Computed values

compound  system  functional  remark  result
a free-standing (010) film of 6 cation layers cut from polar orthorhombic (Pca21) Hf0.5Zr0.5O2  polar axis c, Hf and Zr in alternate planes, with 2 × (O added as a peroxide) on each face per 27 Å² cell  r2SCAN+rVV10  not checked against measurements  mean bond length of O bound to 4 cations (at the face with the higher vacuum level) 2.18 Å; mean Bader charge of O bound to 4 cations (at the face with the higher vacuum level) -1.34 e; mean bond length of peroxide O bound to 1 cation (at the face with the higher vacuum level) 1.97 Å; mean Bader charge of peroxide O bound to 1 cation (at the face with the higher vacuum level) -0.59 e; mean bond length of peroxide O bound to 2 cations (at the face with the higher vacuum level) 2.14 Å; mean Bader charge of peroxide O bound to 2 cations (at the face with the higher vacuum level) -0.65 e
T-phase (P42/nmc) HfO2 (110) film with 6 layers of metal ions and vacuum on both sides  reference cell for hkl: 3.6 × 3.6 × 5.2 Å, adsorbate loading per face: 2 NH3 per 26 Å²  r2SCAN+rVV10  not checked against measurements; it may have no barrier to the lower form; only metastable  mean bond length of O bound to 4 cations (at the surface) 2.20 Å; mean Bader charge of O bound to 4 cations (at the surface) -1.34 e; mean bond length of OH bound to 2 cations (at the surface) 2.29 Å; mean Bader charge of OH bound to 2 cations (at the surface) -0.72 e